| compound | case | method | remark | length of the breaking Al-N bond in the transition state [angstrom] | Bader charge on the adsorbate in the transition state (net) [e] | zero-point energy contribution to the forward activation barrier [eV] |
|---|---|---|---|---|---|---|
| the reaction AlH3(N(CH3)3)* → AlH3* + N(CH3)3* on Rh(111) precovered with 11.9 Al per nm² | 1.01 nm² cell | rev-vdW-DF2 | the barrier may be too high, as the path starts above the reactants' lowest state; the saddle has no imaginary mode on a rigid slab; the surface itself rearranges; the layer rearranges into a higher form than its reference, and a lower one may exist; the search may have missed a lower arrangement of the layer; the saddle is mainly another motion than the bond's breaking; further bonds break past the saddle | 2.30 | -0.65 | 0.02 |